First-principles data

At the RPBE level, the hop of a single Sn impurity into an adjacent Mo vacancy in molybdenum (Im-3m, #229) (2.73 Å hop along (0.5, 0.5, 0.5) in fractional coordinates) (remark: not checked against measurements) shows a forward hop barrier of 0.45 eV.
At the PBEsol with a finer k-mesh on r²SCAN+rVV10 geometries level, a shorted capacitor of polar (Pca21) ZrO2 (111) between Cu(111) electrodes (6 cation planes thick, fcc Cu strained to fit the film, abrupt single-domain model, polarization counted from cubic fluorite) (remark: the same calculation in HSE06 missed its lab check; the electrode is strained by up to 5.3%) shows a φ_Bn at the interface where P points from the electrode into the film of 1.29 eV, an electron SBH at the interface on the head side of the polarization vector of 1.15 eV, a depth of the valence-band maximum below the electrode Fermi level (P away from the interface) of 2.55 eV and a hole barrier height for polarization directed toward the interface of 2.69 eV.
According to ωB97X-D3(BJ), the gas-phase formation of IrF5I and HF from IrF6 and HI by protonolysis has a transition-state entropy at 298 K and 1 bar (relative to the separated reactants, quartet path, step 2 of 2) of -103.7 J/(mol K) and a zero-point contribution to the transition-state enthalpy (relative to the separated reactants, quartet path, step 2 of 2) of 9.7 kJ/mol.
According to r2SCAN, Rh2Si (Pnma, #62) (remark: not checked against measurements) has a λ_e-ph of 0.502, an electron–phonon transport coupling parameter λ_tr for current along a of 0.511, a transport electron-phonon coupling constant λ_tr along b of 0.500, a transport EPC constant λ_tr (c axis) of 0.502 and an ω_ln (log-averaged phonon frequency) of 17.2 meV.
According to ωB97M-V//r²SCAN+rVV10, the reaction Ni* + 2 Cl* + 2 HBr(g) → Ni vacancy + NiBr2(g) + 2 HCl(g) at a top Ni atom (originally bonded to 5 Cl) on (10-14) surface of NiCl2 (1.44 nm² slab cell) (remark: r2SCAN+rVV10 missed its lab check on which materials etch) has an overall reaction energy per atom removed of 3.18 eV.
At the transition-state theory on HSE06-D3(BJ)//r²SCAN+rVV10 level, MoCl5 adsorbed on a full inhibitor layer of dichlorodimethylsilane (bound by SiMe2Cl2 + H* → SiC2H6Cl* + HCl; 2.6 per nm²) on amorphous Si3N4 with 4.3×10¹⁴ cm⁻² NH2 and 4.3×10¹⁴ cm⁻² NH (in-plane cell area 1.16 nm²) (remark: not checked against measurements; its electronic state is in doubt; one patch of a glass that a learned potential made; the slab has a lower form; with estimated vibrations) shows a log10 k_des (k_des in s⁻¹) for desorption of the intact molecule at 250 °C of 12.3.
At the PBE0-D3(BJ)//ωB97X-D3(BJ) level, the gas-phase ion-pair formation e⁻ + AsH(OMe) → As(OMe)⁺ + H⁻ + e⁻ (remark: not checked against measurements) shows a thermochemical onset at 0 K of 10.26 eV.
According to r²SCAN+rVV10, polar orthorhombic (Pca21) Hf0.5Zr0.5O2 with Gd on 12.5% of the cation sites and compensating vacancies on 3.12% of the O sites ((001) film at 0% biaxial strain, one quasi-random Hf14Zr14Gd4O62 cell) has a mean Bader charge on Gd atoms of 2.21 e, a mean Bader charge on Hf atoms of 2.72 e, a mean Bader charge on Zr atoms of 2.68 e and a mean Bader charge on O atoms of -1.36 e.